DFT results

r²SCAN+rVV10 run on BaAg4Te3 [P4/mmm, tetragonal] finished: cell volume per atom = 27 Å^3/atom
r2SCAN run on CsLa(CN2)2 [R-3m] finished: ΔHf = -0.7 eV atom⁻¹
HSE06 run on chalcopyrite BeSnAs2 [I-42d, tetragonal] finished: calculated minimum direct band gap = 1.54 eV
HSE06 run on BaBeS2 [I-42d, tetragonal] finished: calculated electronic band gap = 3.1 eV
r2SCAN run on NaSnCl3 [R3c, rhombohedral] finished: mass per unit volume = 2.73 g/cm3, cohesive energy per atom = 3.17 eV atom⁻¹
r2SCAN run on CsSn2Br5 [I4/mcm] finished: effective electron mass mn* in the direction of lowest mass = 0.303 m_e, m*_DOS,e = 1.285 m_e, vertical energy gap from the conduction band edge to the next band up = 0.41 eV, mh* along the lightest direction = 2.753 m_e, largest principal effective mass of holes = 7.178 m_e, m*_DOS,h = 6.96 m_e
r2SCAN run on SrLaFe2N3 [C2, monoclinic] finished: largest principal effective mass of holes = 9.78 m_e, splitting between the top two valence bands at the VBM = 0.78 eV, minimum energy separation to the next conduction band for states near the CBM = 0.02 eV, minimum energy spacing between the highest and second-highest valence bands near the band edge = 0.50 eV, energy of the lowest opposite-spin conduction state above the conduction band minimum = 0.00 eV, energy separation between the VBM and the opposite-spin valence band edge = 0.00 eV
r²SCAN+rVV10 run on SrAs [R-3m, rhombohedral] finished: ΔHf = -1.3 eV atom⁻¹
r2SCAN run on Zn2NCl [I-42d] finished: ΔHf = -0.6 eV atom⁻¹
r2SCAN run on NaSrBrCl2 [P6_3mc, hexagonal] finished: energy above the lowest-energy combination of other phases = 60 meV/atom
r2SCAN run on Y3In5 [Cmcm, orthorhombic] finished: cell volume per atom = 26 Å^3/atom
r²SCAN+rVV10 run on LiGe2N3 [Cmc2_1, orthorhombic] finished: mass per unit volume = 4.90 g/cm3, energy above the lowest-energy combination of other phases = -136 meV/atom, cohesive energy per atom = 4.53 eV atom⁻¹
r²SCAN+rVV10 run on KNaSn2Br6 [R3, rhombohedral] finished: mass per unit volume = 3.73 g/cm3, energy above the lowest-energy combination of other phases = 53 meV/atom, cohesive energy per atom = 3.01 eV atom⁻¹
r²SCAN+rVV10, averaged at 300 K run on ZnBe3I4Br4 [C2, monoclinic] finished: average hole effective mass = 3.71 m_e
r2SCAN run on ScO(OH) [Pmn2_1, orthorhombic] finished: electronic part of the relative permittivity at the r²SCAN level = 3.84
r2SCAN run on MgZn2TeO6 [R3, rhombohedral] finished: mass per unit volume = 5.91 g/cm3, energy above the lowest-energy combination of other phases = 20 meV/atom, cohesive energy per atom = 4.15 eV atom⁻¹